First-principles data

Gd2Ni3B6 (#65) by a learned potential, Reuss's bound at 300 K, on a structure that the potential relaxed and DFT didn't -> Reuss-averaged bulk modulus B_R at 300 K (ML potential) 176.5 GPa
ZnSO2 (P-1) by PET-MAD, Reuss's bound at 300 K (on a structure that the potential relaxed and DFT didn't) -> Reuss-averaged bulk modulus B_R at 300 K (ML potential) 37 GPa
Zn3V2O8 (#212) by a learned potential, Reuss's bound at 300 K, on a structure that the potential relaxed and DFT didn't -> Reuss-averaged bulk modulus B_R at 300 K (ML potential) 118.5 GPa [observed: Zn3V2O8 (Cmce): bulk modulus = 120 GPa (298 K, X-ray diffraction)]
BaEuS6 (#81) by PET-OMat, Reuss's bound at 300 K (on a structure that the potential relaxed and DFT didn't) -> Reuss-averaged bulk modulus B_R at 300 K (ML potential) 31 GPa
Th2MoC2 (I4/mmm) by PET-OMat, Reuss's bound at 300 K (on a structure that the potential relaxed and DFT didn't) -> Reuss-averaged bulk modulus B_R at 300 K (ML potential) 139 GPa
SmZn2Ge2 (I4/mmm) by a learned potential, Reuss's bound at 300 K, on a structure that the potential relaxed and DFT didn't -> Reuss-averaged bulk modulus B_R at 300 K (ML potential) 63.2 GPa
Co2CrO6 (C2/m) by PET-OMat, Reuss's bound at 300 K (on a structure that the potential relaxed and DFT didn't) -> Reuss-averaged bulk modulus B_R at 300 K (ML potential) 144 GPa
LiDy2Rh2Bi2 (#115) by a learned potential, Reuss's bound at 300 K, on a structure that the potential relaxed and DFT didn't -> Reuss-averaged bulk modulus B_R at 300 K (ML potential) 91.8 GPa
Li3NiUO5 (Cm) by PET-OMat, Reuss's bound at 300 K (on a structure that the potential relaxed and DFT didn't) -> Reuss-averaged bulk modulus B_R at 300 K (ML potential) 92 GPa
Zr3Nb2Sn4 (#193) by a learned potential, Reuss's bound at 300 K, on a structure that the potential relaxed and DFT didn't -> Reuss-averaged bulk modulus B_R at 300 K (ML potential) 125.4 GPa
MgPd6PbB (#216) by a learned potential, Reuss's bound at 300 K, on a structure that the potential relaxed and DFT didn't -> Reuss-averaged bulk modulus B_R at 300 K (ML potential) 151.6 GPa
BaZn2Ge2O7 (#63) by a learned potential, Reuss's bound at 300 K, on a structure that the potential relaxed and DFT didn't -> Reuss-averaged bulk modulus B_R at 300 K (ML potential) 88.8 GPa
Cr3Ti2CN4 (#166) by PET-OMat, Reuss's bound at 300 K (on a structure that the potential relaxed and DFT didn't) -> Reuss-averaged bulk modulus B_R at 300 K (ML potential) 197 GPa
CaAgGe (#189) by PET-OMAD, Reuss's bound at 300 K (on a structure that the potential relaxed and DFT didn't) -> Reuss-averaged bulk modulus B_R at 300 K (ML potential) 55 GPa
Li4MnZr2Br12 (C2/m) by a learned potential, Reuss's bound at 300 K, on a structure that the potential relaxed and DFT didn't -> Reuss-averaged bulk modulus B_R at 300 K (ML potential) 14.4 GPa
Zr5IrBi3 (#193) by a learned potential, Reuss's bound at 300 K, on a structure that the potential relaxed and DFT didn't -> Reuss-averaged bulk modulus B_R at 300 K (ML potential) 110.9 GPa